Simulation summary

the reaction Ir(CH2CHCHCH2)(Cp)* → Ir(Cp)* + CH2CHCHCH2* on Ir(111) precovered with 5.6 NH per nm², 1.61 nm² cell | RPBE//rev-vdW-DF2 (remark: the layer has a lower arrangement that the search missed; counts from the reactant's rearranged layer; the top may be too high, as its layer is in a higher form than the reactant's; the search may have missed a lower arrangement of the layer; DFT didn't follow the whole path) | energy of the transition state relative to the gas-phase reactant 3.06 eV
the reaction Rh(CH2CHCHCH2)(Cp)* → Rh(Cp)* + CH2CHCHCH2* on Rh(211) precovered with 7.9 O per nm², 1.78 nm² cell | RPBE//rev-vdW-DF2 (remark: the surface itself rearranges; the layer rearranges into a higher form than its reference, and a lower one may exist; only an estimate, as no saddle converged) | energy of the transition state relative to the gas-phase reactant 0.96 eV